DFT results

RPBE predicts that a 6-atom Rh cluster on a θ-TaN(0001) slab whose next N plane is replaced entirely by NH (lowest-energy geometry found, no chemical reaction with the support) (remark: the same calculation in r2SCAN+rVV10 missed its lab check; a lower flat form between the capping groups may have been missed; rests on an intact structure that is metastable against reacting with the surface; a cluster changed between flat and heaped in this method; an idealized termination; the flat form isn't level) has an energy released per atom when isolated adatoms aggregate into the cluster (positive if exothermic) of 2.00 eV, a reaction energy for cluster(N) → cluster(N−1) + isolated adatom, all adsorbed of 2.88 eV, an energy per atom relative to the bulk metal of 2.07 eV, an average binding energy per atom of the supported cluster, free-atom reference (positive = bound) of 2.92 eV, an E_4 + E_2 − EN (adsorbed clusters, N the total number of atoms) of 3.86 eV and an E_3 + E_3 − EN (adsorbed clusters, N the total number of atoms) of 4.75 eV.

HSE06+D3(BJ)//r2SCAN+rVV10 gives an Cu cluster (n = 4) deposited on α-cristobalite SiO2(101) with 4.9 Q³ (single) silanols per nm² (lowest-energy geometry found, no chemical reaction with the support) (remark: the same calculation in r2SCAN+rVV10 missed its lab check; the flat form isn't level) an energy released per atom when isolated adatoms aggregate into the cluster (positive if exothermic) of 1.30 eV, an average binding energy per atom of the supported cluster, free-atom reference (positive = bound) of 1.72 eV and an E_2 + E_2 − EN (adsorbed clusters, N the total number of atoms) of 0.75 eV.

r2SCAN+rVV10 gives an adsorbed Ag 6-mer on O-modified Ru(0001) (2×2 adlayer, θ = 1/4, hcp threefold sites) (lowest-energy geometry found, no chemical reaction with the support) (remark: this method missed its lab check; a larger cell may hold a lower, longer shape; the slab's magnetism may be an artefact) an energy released per atom when isolated adatoms aggregate into the cluster (positive if exothermic) of 0.20 eV, a reaction energy for cluster(N) → cluster(N−1) + isolated adatom, all adsorbed of 0.23 eV, an energy per atom relative to the bulk metal of 0.40 eV, an average binding energy per atom of the supported cluster, free-atom reference (positive = bound) of 2.77 eV, an E_4 + E_2 − EN (adsorbed clusters, N the total number of atoms) of 0.30 eV and an E_3 + E_3 − EN (adsorbed clusters, N the total number of atoms) of -0.04 eV.

rev-vdW-DF2 gives the α-Al2O3(0001)-supported Cu_2 cluster (bare support) (lowest-energy geometry found, no chemical reaction with the support) (remark: the same calculation in r2SCAN+rVV10 missed its lab check; the flat form isn't level) an energy released per atom when isolated adatoms aggregate into the cluster (positive if exothermic) of 1.05 eV, a reaction energy for cluster(N) → cluster(N−1) + isolated adatom, all adsorbed of 2.10 eV, an energy per atom relative to the bulk metal of 1.48 eV and an average binding energy per atom of the supported cluster, free-atom reference (positive = bound) of 2.12 eV.

PBEsol predicts that a 3-atom Ta cluster on Si(111), with one CH3 on each top Si atom (lowest form found, unreacted with the surface) (remark: the same calculation in r2SCAN+rVV10 missed its lab check; may include a change of the surface itself; rests on an intact structure that is metastable against reacting with the surface) has an energy released per atom when isolated adatoms aggregate into the cluster (positive if exothermic) of 4.36 eV, a reaction energy for cluster(N) → cluster(N−1) + isolated adatom, all adsorbed of 6.92 eV, an energy per atom relative to the bulk metal of 4.26 eV and an average binding energy per atom of the supported cluster, free-atom reference (positive = bound) of 4.67 eV.

RPBE predicts that cluster of 4 Pd atoms on Ta(110) (lowest-energy geometry found, no chemical reaction with the support) (remark: the same calculation in r2SCAN+rVV10 missed its lab check) has an energy released per atom when isolated adatoms aggregate into the cluster (positive if exothermic) of -0.01 eV, a reaction energy for cluster(N) → cluster(N−1) + isolated adatom, all adsorbed of 0.01 eV, an average binding energy per atom of the supported cluster, free-atom reference (positive = bound) of 4.36 eV and an E_2 + E_2 − EN (adsorbed clusters, N the total number of atoms) of 0.06 eV.

rev-vdW-DF2 predicts that an adsorbed Rh3 cluster on Si0.5Ge0.5(100)-(2×1) with the dangling bond of each surface dimer atom saturated by one H (most stable structure found, including reactions with the surface) (remark: the same calculation in r2SCAN+rVV10 missed its lab check; an atom lies within the surface; it reacts with the surface, and a lower structure may well be missing) has an energy released per atom when isolated adatoms aggregate into the cluster (positive if exothermic) of 0.19 eV, an energy per atom relative to the bulk metal of 0.84 eV and an average binding energy per atom of the supported cluster, free-atom reference (positive = bound) of 5.27 eV.

RPBE predicts that a 5-atom Ag cluster on bare β-Mo2N(001) (lowest form found, unreacted with the surface) (remark: the same calculation in r2SCAN+rVV10 missed its lab check) has an energy released per atom when isolated adatoms aggregate into the cluster (positive if exothermic) of 0.08 eV, an energy per atom relative to the bulk metal of -0.03 eV and an average binding energy per atom of the supported cluster, free-atom reference (positive = bound) of 2.04 eV.

PBEsol gives W_6 cluster supported on a MoS2 monolayer (lowest-energy geometry found, no chemical reaction with the support) (remark: the same calculation in r2SCAN+rVV10 missed its lab check; rests on an intact structure that is metastable against reacting with the surface) an energy released per atom when isolated adatoms aggregate into the cluster (positive if exothermic) of 3.55 eV, a reaction energy for cluster(N) → cluster(N−1) + isolated adatom, all adsorbed of 5.01 eV, an energy per atom relative to the bulk metal of 3.04 eV, an average binding energy per atom of the supported cluster, free-atom reference (positive = bound) of 6.10 eV and an E_3 + E_3 − EN (adsorbed clusters, N the total number of atoms) of 7.64 eV.

r2SCAN+rVV10 predicts that Ag_5 on clean W-terminated WC(0001) (lowest-energy geometry found, no chemical reaction with the support) (remark: this method missed its lab check) has an energy released per atom when isolated adatoms aggregate into the cluster (positive if exothermic) of 0.04 eV, an energy per atom relative to the bulk metal of 0.02 eV, an average binding energy per atom of the supported cluster, free-atom reference (positive = bound) of 3.15 eV and an E_3 + E_2 − EN (adsorbed clusters, N the total number of atoms) of 0.36 eV.

PBEsol gives a 5-atom Mn cluster on bare TiN(111), ending in Ti (lowest form found, unreacted with the surface) (remark: the same calculation in r2SCAN+rVV10 missed its lab check; the slab's magnetism may be an artefact) an energy released per atom when isolated adatoms aggregate into the cluster (positive if exothermic) of 0.40 eV, a reaction energy for cluster(N) → cluster(N−1) + isolated adatom, all adsorbed of 0.60 eV, an average binding energy per atom of the supported cluster, free-atom reference (positive = bound) of 3.86 eV and an E_3 + E_2 − EN (adsorbed clusters, N the total number of atoms) of 0.62 eV.

rev-vdW-DF2 gives Mn_5 cluster supported on a WS2 monolayer (lowest-energy geometry found, no chemical reaction with the support) (remark: the same calculation in r2SCAN+rVV10 missed its lab check) an energy released per atom when isolated adatoms aggregate into the cluster (positive if exothermic) of 1.20 eV, a reaction energy for cluster(N) → cluster(N−1) + isolated adatom, all adsorbed of 1.77 eV and an average binding energy per atom of the supported cluster, free-atom reference (positive = bound) of 1.83 eV.